formula, symmetry, method, remark, result, expt.
CrMoH2Cl4, P4/m, PBE with spin-orbit coupling in second variation, -, magnetocrystalline anisotropy energy density K calculated with PBE 0.63 MJ/m³; MCA energy per magnetic site calculated with the PBE functional 0.301 meV; PBE orbital magnetic moment of the most magnetic atom -0.028 μB, -
LiSbS2, R-3m, QSGW with the vertex, -, vertex-corrected QSGW band gap 1.56 eV; Eg^dir (QSGW + vertex) 1.61 eV, -
HoMgCu4, F-43m, r²SCAN, -, volumetric mass density 8.11 g/cm3; E_hull (compound itself excluded from the hull) -43 meV atom⁻¹; N(EF) 0.40 per eV per atom, -
KTl2ScF6, Fm-3m, HSE06, -, ΔHf -2.98 eV per atom, -
ordered ZnSe0.25S0.75, P-43m, r2SCAN+rVV10, -, volumetric mass density 4.51 g/cm3; E_hull (compound itself excluded from the hull) 8 meV atom⁻¹; atomization energy per atom 3.25 eV per atom, -
Pb2CuFeO4, C2/c, r²SCAN, -, net magnetic moment μ 0.00 μ_B/atom, -
CaPbF6, R-3, r²SCAN, -, average volume per atom 16.9 Å³ per atom, -
TaCl, P63/m, r2SCAN+rVV10, -, ΔHf -0.54 eV per atom, -
chalcopyrite LiGaTe2, I-42d, PBE, -, average volume per atom 30.7 Å³ per atom, -
CuCoF6, P21/c, r2SCAN+U, -, volumetric mass density 4.27 g/cm3; E_hull (compound itself excluded from the hull) 0 meV atom⁻¹, -
LiYBi2, P4/nmm, r²SCAN, -, G-modulus 26 GPa; Young's modulus 66 GPa, -
Tl4SiO4, P-3, r²SCAN, -, average volume per atom 20.8 Å³ per atom, -
BaCu2Cd(CN)4, P4/mmm, r²SCAN, -, ΔHf -0.04 eV per atom, -
H2O, I41/amd, r2SCAN+rVV10, -, volumetric mass density 1.64 g/cm3; atomization energy per atom 3.57 eV per atom, "density 1.5 g/cm³ (ice VIII, 98 K, high-pressure phase held at 1 atm, cell described as cubic); H2O (ice, P63/mmc): cohesive energy 977.22 kJ/mol, or 3.3761 eV per atom (270 K, enthalpy of atomisation from thermochemical data)"
Gd2ZnSi3, P63/mmc, r²SCAN, -, maximum on-site magnetic moment 7.10 μB; saturation magnetization 0.00 T; absolute DOS spin polarization at EF 0.0 %; energy by which FM order is favored over the best competing order -25 meV per magnetic atom, -
MgRu4Sn3, R3, r²SCAN, -, ΔHf -0.01 eV per atom, -
Cs3AlO3, P21/c, DD-r2SCANH with spin-orbit coupling, -, calculated bandgap energy 5.58 eV, -
BaEu2HfO6, C2/m, PBEsol, -, f-electron excitation energy to the unoccupied bands in the Hubbard-I approximation 7.5 eV, -
Ti2Fe4GaAs, P4/mmm, r²SCAN, -, net magnetic moment μ 0.00 μ_B/atom, -
MgHg2Cl6, C2/m, r²SCAN, -, net magnetic moment μ 0.00 μ_B/atom, -
FeCrS3, C2/m, r²SCAN, -, maximum on-site magnetic moment 3.35 μB; saturation magnetization 0.00 T, -
Sm2O3, C2/m, HSE06, 4f levels left out, calculated minimum direct energy gap 5.46 eV, "Sm2O3 (B-form, C2/m): optical gap 5.04 eV (film, 298 K, UV absorption edge)"
MgBeO2, I-42d, r²SCAN, -, ΔHf -2.83 eV per atom, -
YbHfO3, Pm-3m, PBE, -, net magnetic moment μ 0.00 μ_B/atom, -
Cu5Fe2Cr3O10, C2/m, HSE06, -, maximum on-site magnetic moment 4.04 μB; saturation magnetization 0.00 T; energy by which FM order is favored over the best competing order -16 meV per magnetic atom, -
LuHf2TaO8, P1, G0W0@r2SCAN, -, minimum direct G0W0 band gap (r2SCAN starting point) 5.72 eV; G₀W₀/r²SCAN gap difference Eg(direct) − Eg(fundamental) 0.10 eV, -
Mn3Co4Si, Im-3m, r²SCAN, -, net magnetic moment μ 1.63 μ_B/atom, -
Fe3Co3Ge2, P-4m2, r²SCAN, -, average volume per atom 11.5 Å³ per atom, -
Mn3SiC, Cmcm, r²SCAN, -, volumetric mass density 6.24 g/cm3; E_hull (compound itself excluded from the hull) -1 meV atom⁻¹; atomization energy per atom 4.63 eV per atom; N(EF) 0.35 per eV per atom, -
HfZrBr4, P-6m2, HSE06, -, calculated minimum direct energy gap 1.73 eV, -
BeCrO2, P42/mmc, r2SCAN+U, -, calculated minimum direct energy gap 2.55 eV, -
Li3YBi2, I-42d, HSE06, -, calculated bandgap energy 1.62 eV, -